First-principles data

At the DFT (PBEsol) level, a (110)-oriented slab of Pt2Hf3Sc (≈8-Å-thick layer with the outermost Sc substituted by Li, indices in the ordered crystal's lattice basis) shows a workfunction of 3.51 eV. According to HSEsol, SnTiScN (space group P6_3mc) has an average DOS within approximately ±0.2 eV of the Fermi level of 0.374 states/eV per atom. According to r2SCAN meta-GGA, the (110) surface of Pb2SSe (space group I41/amd) (6.4 Å film) has a surface energy per unit area of 0.61 J/m^2. At the SevenNet-l3i5 (machine-learned potential) level, a N-for-O substitution (N_O) in Sc6Y2O (space group Fm-3m) (substituted fraction x = 1/4) shows a substitution energy of 2.25 eV. At the r²SCAN+rVV10 level, a Pb-for-Bi substitution (Pb_Bi) in BiKO2 (space group C2/c) (substituted fraction x = 1/8) shows a net spin magnetization integrated over the cell of 1 μB and a maximum local spin moment of 0.172 μB. According to PBEsol+DMFT, Ir2V (001) (space group I4_1/amd) (17.3 Å slab) has a largest local d moment surviving at long times in the paramagnet of 0.511 μB, a maximum equal-time d-shell moment of 1.933 μB and a quasiparticle mass enhancement of 1.259. According to HSE06 hybrid DFT, CuRu6Ta5 (001) (space group Immm) (13.1 Å slab) has a theoretical Eg of 0.00 eV. At the PBEsol+DMFT level, Ru substituting for Ca in CaWO4 (space group I41/a) (25% Ru) shows a largest local d moment surviving at long times in the paramagnet of 3.703 μB and a maximum equal-time d-shell moment of 3.743 μB. At the MACE-MPA-0 (machine-learned potential) level, Sn2In2AlPtSr3 (space group Amm2) shows a transverse acoustic velocity vT in polycrystalline form of 1.928 km/s and an elastic Debye temperature θD of 211.7 K. According to HISS, SnSc4Se2S (space group Imma) has a theoretical Eg of 0.00 eV. According to HSE06 hybrid DFT, neutral Sb on the Sn site (Sb_Sn) in SnSr2Sb2 (space group P4/mbm) (pure-element reservoirs, 30-atom supercell) (remark: doubtful: it includes the strain energy of another functional's geometry) has an E_f of -0.06 eV. According to r2SCAN meta-GGA, a Se-for-Bi substitution (Se_Bi) in Li2Ba2SbBi (space group P-6m2) (substituted fraction x = 1/4) has a substitution energy of -0.89 eV. At the vdW-DF-cx level, Cu3Mo2O9 (space group P-1) (remark: doubtful: it includes the strain energy of another functional's geometry) shows a ΔEf of -1.47 eV atom⁻¹. At the HSE06 hybrid DFT level, a neutral Pd vacancy (site 2 of 3) in Pd3NiSi4 (space group Pm) (32-atom cell, from the pure elements) (remark: doubtful: it includes the strain energy of another functional's geometry) shows an E_f of 2.77 eV. According to PBEsol+DMFT, an Os-for-Fe substitution (Os_Fe) (13-fold site) in ε-Al8Fe5 (substituted fraction x = 1/10) has a largest local d moment surviving at long times in the paramagnet of 1.725 μB and a maximum equal-time d-shell moment of 2.227 μB. At the r²SCAN+D3(BJ)-ATM+SOC level, a Sb-for-Pt substitution (Sb_Pt) (site 2 of 2) in Pt2Ta2ZrSe10 (space group P3m1) (substituted fraction x = 1/6) shows an average DOS within approximately ±0.4 eV of the Fermi level of 0.341 states/eV per atom. According to r²SCAN+rVV10, a neutral Rb-site vacancy (V_Rb) in Cd2Rb2OSe2 (space group C2/m) (pure-element reservoirs, 28-atom supercell) (remark: doubtful: it includes the strain energy of another functional's geometry) has an E_f of 3.87 eV. According to HSE06 hybrid DFT, CuLaO3 (100) (space group P2_1/c) (12.8 Å slab) has an electron affinity of 2.58 eV. At the r²SCAN+SOC level, a Ti-for-Sc substitution (Ti_Sc) in Pd4Sc2LaMg (space group R-3m) (substituted fraction x = 1/8) (remark: doubtful: it includes the strain energy of another functional's geometry) shows a substitution energy of 0.89 eV. At the DFT (PBEsol) level, a Ba-for-Rb substitution (Ba_Rb) in ZrRb2Br6 (space group I4/m) (substituted fraction x = 1/8) shows a substitution energy of -0.83 eV. At the vdW-DF-C09 level, an Al-for-Zn substitution (Al_Zn) (site 1 of 3) in Zn3Cd3S5Se (space group P1) (substituted fraction x = 1/6) (remark: doubtful: it includes the strain energy of another functional's geometry) shows a substitution energy of 0.61 eV. According to HSE06 hybrid DFT, TiTa3Nb2Hf2C8 (space group P1) (remark: doubtful: it includes the strain energy of another functional's geometry) has a mixing energy relative to HfNbTi2C4 and HfNbTa2C4 in the C2/m structure of -10.79 meV/atom. At the rev-vdW-DF2 level, ordered Ga0.2Al0.8P0.4Sb0.6 (010) (space group Cm) (6.2 Å slab) (remark: doubtful: it includes the strain energy of another functional's geometry) shows a surface energy per unit area of 0.77 J/m^2. According to HSE06 hybrid DFT, ordered Mg0.5Hg0.5I (space group R-3m) has a ΔEf of -0.94 eV atom⁻¹.